DFT results

compound & space group & case & functional & remark & result \\
\hline
Al3Sc & Pm-3m & randomly placed In atoms on Al sites, 25.0 per 100 lattice sites, or 33% of the Al sites & r2SCAN on PBEsol geometries & - & rough share of the projected density of states at the Fermi level (on Sc) 55 %; rough share of the projected density of states at the Fermi level (on Al) 16 %; rough share of the projected density of states at the Fermi level (on In) 30 % \\
rhodium metal (Rh) & No. 225 & randomly distributed Ir_Rh substitutional defects, c = 5.8/100 per lattice site & r2SCAN on PBEsol geometries & - & rough share of the projected density of states at the Fermi level (on Rh) 95 %; rough share of the projected density of states at the Fermi level (on Ir) 5 % \\
copper dialuminide (CuAl$_{2}$) & No. 140 & random distribution of interstitial boron, c = 6.2/100 per lattice site & r2SCAN on PBEsol geometries & the interstitials may not be on their most stable site & rough share of the projected density of states at the Fermi level (on Cu) 52 %; rough share of the projected density of states at the Fermi level (on Al) 41 %; rough share of the projected density of states at the Fermi level (on B) 7 % \\